Calculated properties

At the DFT-r2SCAN level, RbPdH3 [P6_3/mmc] shows a L* (CIELAB colour) of 69, a colour parameter a* of 0.00, a b* (CIELAB color) of 0.00 and a C* (CIELAB color) of 0.00.

At the DFT-r2SCAN level, YRh2Zn [Fm-3m] shows a L* (CIELAB colour) of 77, a colour parameter a* of -5, a b* (CIELAB color) of 2 and a C* (CIELAB color) of 5.

At the DFT-r2SCAN level, K4NaMg3F12 [Im-3m] shows a L* (CIELAB colour) of 14, a colour parameter a* of -1, a b* (CIELAB color) of -4 and a C* (CIELAB color) of 4.

At the DFT-r2SCAN level, IrPt2Zn8 [Immm] shows a L* (CIELAB colour) of 80, a colour parameter a* of -1, a b* (CIELAB color) of 8 and a C* (CIELAB color) of 8.